Q: What does B3LYP give for antifluorite Mg₂Pb?
A: The G (polycrystalline average) is 29.6 GPa, the tensile modulus (isotropic) is 70.8 GPa, the isotropic Poisson ratio ν is 0.194, the C11 is 74.7 GPa, the C12 is 20.5 GPa and the C13 is 20.5 GPa.
Experiment gives it a shear modulus of 28.4 GPa (Voigt average from measured stiffnesses), a Young's modulus of 68.2 GPa, a Poisson's ratio of 0.21, a C11 of 71.7 GPa and a C12 of 22.1 GPa.